Computed values

With HSE06 hybrid DFT, we obtain for a Ta_i^0 center in TaNb4VC3 (P3m1) (supercell of 36 atoms) a DOS within ~0.4 eV of E_F of 0.338 states/eV per atom. With HSE06 hybrid DFT, we obtain for a Va_Pd^0 center (site 3 of 3) in Pd5Au2Cu (Pbam) (supercell of 32 atoms) a DOS within ~0.4 eV of E_F of 0.565 states/eV per atom. Calculations on the (110) surface plane of MgRhSb (F-43m) (8.7 Å thick film) with r2SCAN meta-GGA yield a specific surface energy of 1.0 J/m^2. With HSE06 hybrid DFT, we obtain for the (100) surface of Mg7Sn (I4/mmm) (11.2 Å film) a theoretical band gap of 0.0 eV. Calculations on a S_O center (site 7 of 9) in La4LuScO9 (Cm) (1/18 substitution) with r2SCAN meta-GGA yield a theoretical width of the largest electronic gap close to E_F of 3.669 eV and a theoretical E_LUMO − E_HOMO of 3.669 eV. Calculations on BaSr2Au3O6 (C2/m) with MACE-MPA-0 (machine-learned potential) yield an isotropic shear modulus μ (Hill approximation) of 16.02 GPa, a Young's modulus E in the Hill approximation of 43.25 GPa, a highest Gamma-point phonon wavenumber of the calculated cell of 603.1 cm⁻¹, a BaAuO2–SrAuO2 mixing energy (R-3m endmembers as reference) of 1.457 meV/atom, a polycrystalline Poisson's ratio ν (Hill average) of 0.350 and a longitudinal sound velocity v_l (polycrystalline) of 3.280 km s⁻¹. Calculations on Fr2RbLuF6 (Fm-3m) with HSE06 hybrid DFT yield a theoretical band gap of 7.7 eV. Calculations on the (11-20) surface of NiAgCu2In2 (P3m1) (6.6 Å film) with HSE06 hybrid DFT (remark: doubtful: it includes the strain energy of another functional's geometry) yield a specific surface energy of 1.0 J/m^2. With r2SCAN meta-GGA, we obtain for the (10-10) surface plane of Fr2ThI6 (P-3m1) (14.5 Å thick film) a specific surface energy of 0.1 J/m^2. Calculations on the (11-20) surface plane of Ba2MgAu (R3m) (4.7 Å thick film) with HISS yield an electron work function of 2.5 eV. With HSE06 hybrid DFT, we obtain for the (001) surface plane of Ba2Mg2ScBi4 (C2/m) (7.2 Å thick film) a theoretical band gap of 0.0 eV. Calculations on a Cu_Ag center (next to 2 Ag and 10 Au) in Au13Ag3 (Amm2) (1/6 substitution) with MS1 (remark: doubtful: it includes the strain energy of another functional's geometry) yield a substitution energy of 0.1 eV. With r2SCAN meta-GGA, we obtain for the (11-20) surface of CsTlO2 (R-3m) (5.3 Å film) an ionization potential (IP) of 4.3 eV. With r2SCAN meta-GGA, we obtain for Sc2Ni2BiSb (R3m) a theoretical width of the largest electronic gap close to E_F of 0.277 eV and a theoretical E_LUMO − E_HOMO of 0.277 eV. With SevenNet-0 (machine-learned potential), we obtain for Pt2Fe3Si2 (C2/m) a heat of formation of -0.4 eV atom⁻¹. Calculations on the (100) surface plane of CdHgZnS3 (P2_1) (18.1 Å thick film) with r2SCAN meta-GGA yield an electron affinity χ of 4.5 eV.